DFT results

r2SCAN meta-GGA run on rhombohedral lanthanum yttrium gallium oxide (LaYGa2O6) (space group R3) finished: highest piezoelectric coupling k² for thickness-longitudinal vibration = 15.7 %, piezoelectric charge coefficient d33 along the direction of its maximum = 15.7 pC/N, maximum longitudinal piezoelectric constant e33 = 3.54 C/m2, highest e31,f of a substrate-clamped film = 0.53 C/m2, maximum longitudinal piezoelectric voltage coefficient = 47.1 mV m/N, max. harvester FoM e31,f²/ε = 0.8 GPa
r2SCAN meta-GGA run on CaMgCd2O4 (space group Pmn21) finished: highest piezoelectric coupling k² for thickness-longitudinal vibration = 27.4 %, piezoelectric charge coefficient d33 along the direction of its maximum = 83.8 pC/N, maximum longitudinal piezoelectric constant e33 = 1.70 C/m2, highest e31,f of a substrate-clamped film = 2.34 C/m2, maximum longitudinal piezoelectric voltage coefficient = 315.4 mV m/N, max. harvester FoM e31,f²/ε = 48.6 GPa
r2SCAN meta-GGA run on monoclinic metaboric acid (HBO2) (space group P21) finished: highest piezoelectric coupling k² for thickness-longitudinal vibration = 7.4 %, piezoelectric charge coefficient d33 along the direction of its maximum = 6.0 pC/N, maximum longitudinal piezoelectric constant e33 = 0.91 C/m2, highest e31,f of a substrate-clamped film = 0.84 C/m2, maximum longitudinal piezoelectric voltage coefficient = 86.6 mV m/N, max. harvester FoM e31,f²/ε = 13.0 GPa
r2SCAN meta-GGA run on triclinic CaMg5Ta2O2N6 (space group P1) finished: highest piezoelectric coupling k² for thickness-longitudinal vibration = 22.8 %, piezoelectric charge coefficient d33 along the direction of its maximum = 31.0 pC/N, maximum longitudinal piezoelectric constant e33 = 5.48 C/m2, highest e31,f of a substrate-clamped film = 6.03 C/m2, maximum longitudinal piezoelectric voltage coefficient = 93.2 mV m/N, max. harvester FoM e31,f²/ε = 35.6 GPa
r2SCAN meta-GGA run on trigonal Al2Ti2SnGeSiO13 (space group P3) finished: highest piezoelectric coupling k² for thickness-longitudinal vibration = 0.2 %, piezoelectric charge coefficient d33 along the direction of its maximum = 0.8 pC/N, maximum longitudinal piezoelectric constant e33 = 0.22 C/m2, highest e31,f of a substrate-clamped film = 0.16 C/m2, maximum longitudinal piezoelectric voltage coefficient = 11.9 mV m/N, max. harvester FoM e31,f²/ε = 0.2 GPa
r2SCAN meta-GGA run on rhombohedral lithium tantalum tungsten oxide (LiTaWO6) (space group R3) finished: highest piezoelectric coupling k² for thickness-longitudinal vibration = 38.7 %, piezoelectric charge coefficient d33 along the direction of its maximum = 56.1 pC/N, maximum longitudinal piezoelectric constant e33 = 6.50 C/m2, highest e31,f of a substrate-clamped film = 6.38 C/m2, maximum longitudinal piezoelectric voltage coefficient = 67.5 mV m/N, max. harvester FoM e31,f²/ε = 69.5 GPa
r2SCAN meta-GGA run on α-quartz SiO2 (space group P3221) finished: highest piezoelectric coupling k² for thickness-longitudinal vibration = 0.9 %, piezoelectric charge coefficient d33 along the direction of its maximum = 2.4 pC/N, maximum longitudinal piezoelectric constant e33 = 0.17 C/m2, highest e31,f of a substrate-clamped film = 0.19 C/m2, maximum longitudinal piezoelectric voltage coefficient = 59.4 mV m/N, max. harvester FoM e31,f²/ε = 0.9 GPa
r2SCAN meta-GGA run on monoclinic LiZnBS3 (space group Cc) finished: highest piezoelectric coupling k² for thickness-longitudinal vibration = 8.3 %, piezoelectric charge coefficient d33 along the direction of its maximum = 11.3 pC/N, maximum longitudinal piezoelectric constant e33 = 0.58 C/m2, highest e31,f of a substrate-clamped film = 0.12 C/m2, maximum longitudinal piezoelectric voltage coefficient = 142.7 mV m/N, max. harvester FoM e31,f²/ε = 0.2 GPa
r2SCAN meta-GGA run on AcAlN2 (space group P212121) finished: highest piezoelectric coupling k² for thickness-longitudinal vibration = 0.2 %, piezoelectric charge coefficient d33 along the direction of its maximum = 1.9 pC/N, maximum longitudinal piezoelectric constant e33 = 0.25 C/m2, highest e31,f of a substrate-clamped film = 0.52 C/m2, maximum longitudinal piezoelectric voltage coefficient = 10.8 mV m/N, max. harvester FoM e31,f²/ε = 1.2 GPa
r2SCAN meta-GGA run on monoclinic TaO(AsO4) (space group Cc) finished: highest piezoelectric coupling k² for thickness-longitudinal vibration = 32.6 %, piezoelectric charge coefficient d33 along the direction of its maximum = 40.9 pC/N, maximum longitudinal piezoelectric constant e33 = 7.72 C/m2, highest e31,f of a substrate-clamped film = 3.50 C/m2, maximum longitudinal piezoelectric voltage coefficient = 45.3 mV m/N, max. harvester FoM e31,f²/ε = 18.5 GPa
r2SCAN meta-GGA run on orthorhombic calcium gallium aluminum oxide (Ca2GaAlO5) (space group Ima2) finished: highest piezoelectric coupling k² for thickness-longitudinal vibration = 1.6 %, piezoelectric charge coefficient d33 along the direction of its maximum = 4.8 pC/N, maximum longitudinal piezoelectric constant e33 = 0.76 C/m2, highest e31,f of a substrate-clamped film = 0.89 C/m2, maximum longitudinal piezoelectric voltage coefficient = 35.5 mV m/N, max. harvester FoM e31,f²/ε = 6.1 GPa
r²SCAN+rVV10 run on orthorhombic K2LiTaSe2S2 (space group Fmm2) finished: highest piezoelectric coupling k² for thickness-longitudinal vibration = 5.0 %, piezoelectric charge coefficient d33 along the direction of its maximum = 20.1 pC/N, maximum longitudinal piezoelectric constant e33 = 0.36 C/m2, highest e31,f of a substrate-clamped film = 0.42 C/m2, maximum longitudinal piezoelectric voltage coefficient = 249.5 mV m/N, max. harvester FoM e31,f²/ε = 2.4 GPa